{"formula": "MnFeCoNi2", "sg": "Pc", "case": "2 + 2 superlattice", "xc": "DFT (PBE)", "volume [Å³/atom]": 11.6}